Calculated properties

Within transition-state theory on ωB97M-V//r2SCAN+rVV10, the reaction SnH3* → SnH* + H2(g) (elimination from an adsorbed fragment; the group's H leaves with one of its own H atoms) at two bonded surface atoms (Si-SnH3 and Si-H) on H-covered Si(110) surface, apart from the reacting sites (surface cell area 1.25 nm²) (remark: not checked against measurements; a higher saddle may lie on the way; the surface rearranged as it relaxed) is found to have a log10(k/s⁻¹) at 400 °C of 1.9, a log10(k/s⁻¹) at 600 °C of 4.5, a log10(k/s⁻¹) at 800 °C of 6.2 and a log10(k/s⁻¹) at 1000 °C of 7.3.
The reaction O-H* + Si2H6 → O-SiH2(SiH3)* + H2 (first ligand exchange) on α-cristobalite SiO2(101) with 4.9 single silanols per nm² (1.63 nm² cell) was studied in transition-state theory on HSE06-D3(BJ)//r2SCAN+rVV10 (remark: r2SCAN+rVV10 missed its lab check on barriers), where its log10(k/s⁻¹) from the adsorbed state at 300 °C equals -2.6 and its log10(k/s⁻¹) from the adsorbed state at 400 °C equals -0.6.
The reaction SiH2* → SiH* + H* (decomposition of an adsorbed fragment; the group's H moves to a surface Ge atom that is two bonds from its site) bridging the two atoms of one dimer (Ge and Ge) on otherwise clean Si(001)-(2×1) with a Ge top layer (surface cell area 2.36 nm²) was studied in transition-state theory on RPBE//r2SCAN+rVV10 (remark: r2SCAN+rVV10 missed its lab check on barriers; the path was followed in a higher electronic state), where its log10(k/s⁻¹) at 400 °C equals 3.6, its log10(k/s⁻¹) at 600 °C equals 5.7, its log10(k/s⁻¹) at 800 °C equals 7.1 and its log10(k/s⁻¹) at 1000 °C equals 8.0.